Calculated properties

the Σ3 (110) twist grain boundary in bcc Mo, pulled along its normal at 0 K with the lateral lattice held, 39-site bicrystal 2.7 Å across at its narrowest with boundaries 15 Å apart, 450 eV cutoff, strain counted from the clean bicrystal's length, tension positive by PBEsol → tensile stress at 18% strain 41.5 GPa, tensile stress at 18.75% strain 42.1 GPa
fcc Cu Σ5(210)[001] STGB (Se on a host site at the boundary), GB coverage of one Se atom per 0.14 nm², uniaxial strain along the GB normal at 0 K with no lateral strain, 30-site bicrystal supercell, shortest dimension 3.6 Å, 12 Å between GBs, zero strain at the solute-free bicrystal length, positive in tension by RPBE (remark: a rearranged structure's, as it has already given way in part) → tensile stress at 15% strain 4.9 GPa, tensile stress at 16.5% strain 5.9 GPa, tensile stress at 17.25% strain 6.2 GPa
a perfect crystal of CsCl-type RhAl, pulled normal to (111) at 0 K with the lateral lattice held and no shear, in its smallest cell, which allows no slip, tension positive by RPBE → tensile stress at 18% strain 24.4 GPa, tensile stress at 21% strain 25.1 GPa, tensile stress at 24% strain 25.5 GPa, tensile stress at 27% strain 25.5 GPa, tensile stress at 27.75% strain 25.5 GPa, tensile stress at 28.5% strain 25.4 GPa
Σ5 (210)[001] symmetric tilt grain boundary in fcc Ir, 0 K tensile test normal to the GB at fixed cross section, bicrystal model with 30 sites, 3.9 Å smallest width and 13 Å GB spacing, plane waves up to 450 eV, elongation relative to the clean bicrystal, tension positive by RPBE (remark: a rearranged structure's, as it has already given way in part) → tensile stress at 12% strain 17.5 GPa, tensile stress at 15% strain 23.7 GPa, tensile stress at 18% strain 27.5 GPa
the Σ7 (321)[-111] symmetric tilt grain boundary in bcc W, pulled along its normal at 0 K with the lateral lattice held, 60-site bicrystal 5.5 Å across at its narrowest with boundaries 13 Å apart, 450 eV cutoff, strain counted from the clean bicrystal's length, tension positive by RPBE (remark: not fully relaxed) → tensile stress at 15% strain 14.7 GPa, tensile stress at 18% strain 16.2 GPa